Computed values

TiMoSiC3 (P3m1), neutral Mo vacancy (site 2 of 2), 48-atom cell, from the pure elements | HSE (remark: doubtful: it includes the strain energy of another functional's geometry) | defect formation energy 3.09 eV
IrRu2Sc3 (P4/mmm), neutral V_{Ru}, supercell size: 24 atoms, reference: pure elements | GGA-PBEsol (remark: doubtful) | defect formation energy 0.86 eV
Ge13Si (R3), neutral V_{Ge} (site 2 of 5), 42-atom supercell, Si-rich conditions | r²SCAN (remark: doubtful) | defect formation energy 2.94 eV
Sn4ZnRu (I4/mcm), neutral V_{Zn}, supercell size: 24 atoms, reference: pure elements | HSE (remark: doubtful: it includes the strain energy of another functional's geometry) | defect formation energy 0.10 eV
Sr4Pd5Zn3 (P-6m2), neutral Zn vacancy (site 1 of 2), 36-atom cell, from the pure elements | optB88-vdW (remark: doubtful: it includes the strain energy of another functional's geometry) | defect formation energy 1.27 eV
RuHf2Ge2 (P4/mbm), neutral V_{Hf}, supercell size: 30 atoms, reference: pure elements | rev-vdW-DF2 (remark: doubtful: it includes the strain energy of another functional's geometry) | defect formation energy 2.59 eV
In5PdZr (P4/mmm), neutral V_{Pd}, supercell size: 28 atoms, reference: pure elements | r²SCAN | defect formation energy 1.41 eV
Ag5Pd2 (C2/m), neutral Pd_{Ag} (site 1 of 3), 28-atom supercell, Ag-rich conditions | HSE (remark: doubtful: it includes the strain energy of another functional's geometry) | defect formation energy 0.14 eV
ScHfZn2 (P4/mmm), neutral Sc vacancy, 32-atom cell, from the pure elements | HSE (remark: doubtful: it includes the strain energy of another functional's geometry) | defect formation energy 2.34 eV
ordered Hg0.25Zn0.75S0.25Te0.75 (P3m1), neutral V_{Zn} (next to 3 S and 1 Te), supercell size: 32 atoms, reference: pure elements | r²SCAN (remark: doubtful) | defect formation energy 2.02 eV
HfZrO2Se2 (Pmm2), neutral Zr-on-Hf antisite, 24-atom cell, from the pure elements | rev-vdW-DF2 (remark: doubtful: it includes the strain energy of another functional's geometry) | defect formation energy 0.37 eV
SnSi5 (Cmc21), neutral V_{Si} (site 3 of 5), 36-atom supercell, Sn-rich conditions | GGA-PBEsol (remark: doubtful: a label or description may not fit the structure that was computed) | defect formation energy 2.85 eV
GaMn4Ta (F-43m), neutral Ga_{Mn}, supercell size: 24 atoms, reference: pure elements | HSE (remark: doubtful: it includes the strain energy of another functional's geometry) | defect formation energy -2.66 eV
Cs3ClBr2 (P-3m1), neutral Br-on-Cl antisite, 24-atom cell, from the pure elements | HSE (remark: doubtful: it includes the strain energy of another functional's geometry) | defect formation energy 0.28 eV
Sr2Au4ZnGe3 (P-4m2), neutral Ge vacancy (4-fold site), 30-atom cell, from the pure elements | r²SCAN | defect formation energy 1.11 eV
Sr2YRh4Sb3 (P-4m2), neutral Sr interstitial, 30-atom cell, from the pure elements | GGA-PBEsol | defect formation energy 3.02 eV